Simulation summary

We ran transition-state theory on r2SCAN+rVV10 on a single Ti atom adsorbed at an A-type, square-microfaceted step of Cu(111) (remark: this method missed its lab check on barriers; the adatom is metastable, as it's lower once it enters or rearranges the surface; only a scale, as the barrier is under 3 kT) and found that its Γ_edge per path for hops along the step foot at 400 °C is 1.2e+11 s⁻¹.
We ran transition-state theory on r2SCAN+rVV10 with RPBE's prefactor on a single Cu adatom at a B step (with a triangular microfacet) of Ni(111) (remark: this method missed its lab check on barriers) and found that its Γ_edge per path for hops along the step foot at 25 °C is 1.2e+06 s⁻¹, its Γ_edge per path for hops along the step foot at 100 °C is 2.1e+07 s⁻¹, its Γ_edge per path for hops along the step foot at 250 °C is 5.7e+08 s⁻¹ and its Γ_edge per path for hops along the step foot at 400 °C is 3.5e+09 s⁻¹.